At the PET-MAD-S 1.6 (machine-learned potential) level, ordered Ga0.4Al0.6P in R3m ([11-20] axis strained by +3.6%, remaining dimensions unchanged) shows an energy relative to the unstrained cell of 12.04 meV/atom and a uniaxial stress, positive in tension of 5.108 GPa. At the PET-MAD-S 1.6 (machine-learned potential) level, dicopper oxide (Cu2O) in Imma (+1% equibiaxial strain in (010)) (remark: doubtful: it relaxed to a cell whose proportions differ from the given one's by over 8%) shows an energy relative to the unstrained cell of 0.039 meV/atom and a mean in-plane stress, positive in tension of 0.177 GPa. At the PET-OMat-S (machine-learned potential) level, PuB2C in R-3m (+4.5% equibiaxial strain in (10-10)) shows an energy relative to the unstrained cell of 43.08 meV/atom and a mean in-plane stress, positive in tension of 12.55 GPa. At the PET-OMat-S (machine-learned potential) level, SrB6 in Pm-3m (-2.25% uniaxial strain along [110]) shows an energy relative to the unstrained cell of 3.810 meV/atom and a uniaxial stress, positive in tension of -5.132 GPa.